Computed values

monoclinic HfO2 [P21/c], Lu on Hf's site next to interstitial Cu, charge +1, spin 1/2, about C1 symmetry, nucleus: O with 1 Cu at 1.91 Å, 2 Hf at 2.11 to 2.18 Å and 1 Lu at 2.25 Å, 1.91 Å from the atom with the most spin by r2SCAN on HSE06 geometries → nuclear quadrupole coupling constant of ¹⁷O -3.94 MHz, net spin within the atom's Voronoi cell 0.105 electrons
ZrSi₂ [Cmcm, no. 63], Cl at a vacancy trap on the Si sublattice, the lowest of the inequivalent Si sites, Cl next to 10 Si and 4 Zr by r²SCAN → closest Cl-Si contact 2.82 Å, closest Cl-Zr contact 2.82 Å, Cl offset from the closest perfect-lattice Si position (a vacancy) 0.03 Å
tetragonal PbTiO₃, Kᵢ center by DD-RSH-CAM (remark: a lower state may be missing; this method missed its lab check) → most positive thermodynamically stable charge state 1 e, lowest stable charge state 0.00 e
bare Ni(111), ordered monolayer of the thiol C11H24OS (R-SH → RS* + ½ H2, R = 11-hydroxyundecyl), 3.85 molecules per nm², 1 per cell by r2SCAN+rVV10 on rev-vdW-DF2 geometries (remark: not checked against measurements; uncertain by about 0.2 μB) → adsorbate-induced shift in the spin moment of the FM slab -0.2 μB per molecule
Mo/Co(0001) (single adatom, B step, triangular microfacet) by transition-state theory on RPBE (remark: the same calculation in r2SCAN+rVV10 missed its lab check on barriers; the search for paths was incomplete; a saddle lies slightly off the traced path) → k_edge per path for hopping along the step foot (T = 25 °C) 1.4e+07 s⁻¹, k_edge per path for hopping along the step foot (T = 100 °C) 1.5e+08 s⁻¹, k_edge per path for hopping along the step foot (T = 250 °C) 2.1e+09 s⁻¹, k_edge per path for hopping along the step foot (T = 400 °C) 9.4e+09 s⁻¹
β-Si₃N₄(0001) (NH₂: 6.0 nm⁻², NH: 6.0 nm⁻²), band of the twist of NH2 bonded to Hf and Si (mixed with the rock of NH2 bonded to Hf and Si; one mode per cell) at the reacting site before the step N-Hf(NH2)(NEtMe)2* + NH3 → N-Hf(NH2)2(NEtMe)* + HNEtMe (earlier: Hf(NEtMe)4 binds at N-H and loses NEtMe as HNEtMe, then NH3 replaces the grafted group's NEtMe with NH2, releasing HNEtMe), 1.5 nm² cell by r2SCAN+rVV10 (remark: such values missed their lab check in r2SCAN+rVV10) → harmonic vibrational frequency 919 cm⁻¹
bare molybdenum (110) substrate, band of the antisymmetric Mo-C stretch of C bonded to three Mo, O and W (the 3rd highest in wavenumber of 3 such; one mode per cell) at the reacting site after the step W(CO)6 → W(CO)5* + CO*, 1.1 nm² cell by GGA-PBEsol (remark: such values missed their lab check in r2SCAN+rVV10; the product may have lower forms) → harmonic vibrational frequency 334 cm⁻¹
amorphous In-Ga-Zn-O (In:Ga:Zn = 1:3:6), O atom (bonded to 1 In, 1 Ga and 2 Zn; 3.92 Å from the defect) at interstitial H (charge +1; as a hydroxyl; nearest metals Zn at 2.3 Å, Zn at 2.4 Å, Zn at 2.5 Å, Zn at 2.6 Å and In at 2.8 Å) by LAK on r2SCAN geometries (remark: such values missed their lab check; a learned potential made the glass; includes a lasting rearrangement of the glass) → ¹⁷O quadrupole coupling constant (C_Q) -2.27 MHz
O vacancy with added NH near the a-Al₂O₃/a-InGaZnO₄ interface, 6.4 Å into the amorphous InGaZnO4 from interface 1 by HSE (remark: one site in one model; the defect moves or rebonds away from this site; a lower structure may be missing; the passivant doesn't stay bonded at the defect; includes a wider rearrangement of the stack; an unsure charge correction; its depth differs with its charge; not checked against measurements) → binding energy (positive if bound) relative to a free NH radical, charge +2 before and after 1.28 eV, E_b vs. free NH radical (E_F = E_VBM of a-InGaZnO₄, positive if bound) 8.18 eV, binding energy of NH relative to the free radical (Fermi energy at the centre of the band gap of amorphous InGaZnO₄, positive if favourable) 3.29 eV
NiAl [Pm3̄m, no. 221], Mn–O complex, with Mn substituting for Al and O sitting off-center in the Ni vacancy,, CsCl type structure, 108-site supercell, 4.52 Å apart, on lattice sites 4.75 Å apart, sharing no host neighbours, O beside 4 Al and 1 Ni by r²SCAN → closest O-Al contact 1.97 Å, displacement of O from the ideal lattice site 1.17 Å
single NbOI₂-type layer of TaOClBr placed with Cl at the top and Br at the bottom, relaxed from a polar start by LDA (remark: not checked against measurements; it has no polar well) → VBM relative to the vacuum level above -5.886 eV, E_C − E_vac,top -5.080 eV
Pca2₁ ZrO₂ with 6.25% La on cation sites, compensated by vacancies on 1.56% of O sites, clamped to the polar phase's (001) plane at +2% biaxial strain, in its own lowest orientation, one quasi-random Zr30La2O63 cell by GGA-PBEsol (remark: not checked against measurements) → shortest edge length of the pseudo-cubic unit cell 5.019 Å, pseudocubic lattice parameter b_pc, with a_pc ≤ b_pc ≤ c_pc 5.178 Å, longest pseudocubic lattice constant 5.390 Å